Q: What does r²SCAN give for rhombohedral Na2 Nb1 O6 Ta1 [R3] (remark: doubtful: it includes the strain energy of another functional's geometry)?
A: The mixing enthalpy with respect to R3c NaNbO$_3$ and R3c NaTaO$_3$ is 1.527 meV atom⁻¹.